Compound  Symmetry  System  Functional  Result
Cu2ZnMn(AsO4)2  C2/m  start: HSE06  spin-polarised G0W0 from HSE06  onset of empty d states above E_C in HSE06-based G0W0 3.45 eV
Zn3InN3  Pmn21  -  r2SCAN  mass density 6.55 g/cm^3; ΔE vs. competing phases 57 meV/atom; cohesive energy 3.02 eV per atom; electronic DOS g(E_F) 0.01 per eV per atom
Na-Cd-In-Bi compound NaCdInBi2  P2/m  (001)-oriented surface  r2SCAN+rVV10  E_surf 0.35 J m⁻²
Re-Ru-Os-Ir compound Re2Ru3Os2Ir5  Amm2  -  r2SCAN  E_f -0.08 eV per atom